Simulation summary

When the elementary step CH3CH(CH3)OH* → CH3CH(CH2)OH* + H* on the Ir(111) surface precovered by 2.5 Me-amd nm⁻² (1.61 nm² cell, Me-amd: N,N'-dimethylacetamidinate) is calculated with rev-vdW-DF2 (remark: this method missed its lab check on clean surfaces' barriers; it binds differently on the clean surface; the clean surface's cell may differ in width), the energy of the transition state less that on the clean surface, both relative to the gas is 0.46 eV.